Computed values

[r2SCAN meta-GGA] ordered Ni₄Ga₀.₅Al₀.₅ [P6₃/mmc, No. 194]: bulk modulus = 205 GPa
[r2SCAN+rVV10] Na9Al3Sb2As4 [Ibam]: bulk modulus = 24 GPa